* pristine AlN(10-10), recoil ejection of Al from the surface, Al atom 0.76 Å below the topmost atom, with 4 Al-N bonds to the surface, recoil along the outward surface normal, 0.93 nm² cell, 0 K: r2SCAN+rVV10 on r2SCAN geometries (remark: not checked against measurements) frozen-atom removal energy (to take neutral Al far away with every atom frozen) 14.04 eV
* α-quartz SiO2(0001) with 9.7 geminal silanols per nm², etch step (*O)SiCl3 + HCl(g) + H2O(g) → *OH + H2O(g) + SiCl4(g) (HCl breaking the last Si-O back bond, with H2O as the proton's relay; once the site has reacted with 1 HCl), 1.44 nm² cell: transition-state theory on HSE06-D3(BJ)//r2SCAN+rVV10 with a CCSD(T) cluster correction (remark: r2SCAN+rVV10 missed its lab check on barriers; a higher saddle may lie on the way; a proton is already shared or passed in the adsorbed state) log10 of the rate constant of crossing the barrier in s⁻¹ (from the adsorbed state, 25 °C) -8.0, log10 of the rate constant of crossing the barrier in s⁻¹ (from the adsorbed state, 250 °C) 1.5, log10 of the rate constant of crossing the barrier in s⁻¹ (from the adsorbed state, 600 °C) 6.6
* TaB2 in #191, chromium interstitial: RPBE on r2SCAN geometries (remark: not checked against measurements; it pushes an atom of B off its site) solution energy (against bulk Cr) 6.25 eV
* clean Ir(111), band of the bend of IrH bonded to 9 Ir and Si (the higher in wavenumber of 2 such; one mode per cell) at the reacting site before the step SiH2Cl* → SiH2* + Cl* (earlier: SiH2Cl2 dissociates at its bond to Cl), 1.0 nm² per periodic cell: r2SCAN+rVV10 (remark: such values missed their lab check in r2SCAN+rVV10; one H had left the Si atom beforehand, which the equation doesn't show) harmonic wavenumber 435 cm-1, harmonic wavenumber with D in place of H 327 cm-1